First-principles data

compound, space group, case, method, PBEsol-calculated adhesion work with the magnesium (0001) surface [J/m2], PBEsol wetting ratio with Mg(0001), interface energy with Mg(0001) (PBEsol) [J/m2]
Sc2 Sn1, Pnma, "partner: Mg(0001), face: (2 1 0)", DFT-PBEsol, 1.54, 1.226, 0.32